Ir in Fm-3m, osmium impurity atoms dissolved / optB86b-vdW on r²SCAN geometries (remark: the same calculation in r2SCAN missed its lab check on differences between solutes) / activation energy for vacancy-mediated diffusion at equilibrium, referenced to the most stable site: 4.88 eV
Ta in Im-3m, potassium impurity atoms dissolved / DFT (r2SCAN) (remark: this method missed its lab check on differences between solutes; may not be converged with the cell's size; this route is in doubt) / activation energy for vacancy-mediated diffusion at equilibrium, referenced to the most stable site: 2.93 eV
Au in Fm-3m, cadmium impurity atoms dissolved / optB86b-vdW on r²SCAN geometries (remark: the same calculation in r2SCAN missed its lab check on differences between solutes) / activation energy for vacancy-mediated diffusion at equilibrium, referenced to the most stable site: 1.13 eV
Hf in P6_3/mmc, osmium impurity atoms dissolved / optB86b-vdW on r²SCAN geometries (remark: the same calculation in r2SCAN missed its lab check on differences between solutes) / activation energy for vacancy-mediated diffusion at equilibrium, referenced to the most stable site: 3.12 eV
Zr in P6_3/mmc, antimony impurity atoms dissolved / optB86b-vdW on r²SCAN geometries (remark: the same calculation in r2SCAN missed its lab check on differences between solutes) / activation energy for vacancy-mediated diffusion at equilibrium, referenced to the most stable site: 2.96 eV
Ru in P6_3/mmc, beryllium impurity atoms dissolved / optB86b-vdW on r²SCAN geometries (remark: the same calculation in r2SCAN missed its lab check on differences between solutes) / activation energy for vacancy-mediated diffusion at equilibrium, referenced to the most stable site: 4.33 eV
Ti in P63/mmc, dissolved Be / DFT (r2SCAN) (remark: this method missed its lab check on differences between solutes) / activation energy for vacancy-mediated diffusion at equilibrium, referenced to the most stable site: 3.37 eV
W in Pm-3n, lanthanum impurity atoms dissolved / RPBE on r²SCAN geometries (remark: the same calculation in r2SCAN missed its lab check on differences between solutes) / activation energy for vacancy-mediated diffusion at equilibrium, referenced to the most stable site: 4.93 eV
Os in P6_3/mmc, silver impurity atoms dissolved / RPBE on r²SCAN geometries (remark: the same calculation in r2SCAN missed its lab check on differences between solutes) / activation energy for vacancy-mediated diffusion at equilibrium, referenced to the most stable site: 5.48 eV